Calculated properties

Crystal & Case & Theory & Remark & ²⁷Al isotropic hyperfine coupling constant [MHz] & ²⁷Al dipolar hyperfine coupling b (A$_{∥}$ = a$_{iso}$ + 2b) [MHz] \\
\hline
wurtzite aluminum nitride & zirconium–hydrogen defect pair ($\mathrm{Zr_{Al}}$–$\mathrm{H_{i}}$), charge -1, spin 1/2, about Cs symmetry, nucleus: Al with 4 N at 1.81 to 1.90 Å, 3.23 Å from the atom with the most spin, mean of 2 alike & HSE & the isotropic part lacks core polarization & 52.3 & 2.54 \\